Within DFT-PBEsol, CoIn3 (space group P4_2/mnm) (remark: doubtful: it includes the strain energy of another functional's geometry) is found to have a formation energy of -0.1 eV atom⁻¹.
Ga5AlPSb5 (space group Cm) was studied in SevenNet-0 (machine-learned potential), where its formation energy equals -0.2 eV atom⁻¹.
Zn6SSe5 (space group Cm) was studied in PET-OMAD-S+D3(BJ) (machine-learned potential), where its formation energy equals -0.6 eV atom⁻¹.
Within DFT-r2SCAN, CuScO2 (space group P4/mmm) (remark: doubtful: it includes the strain energy of another functional's geometry) is found to have a formation energy of -2.0 eV atom⁻¹.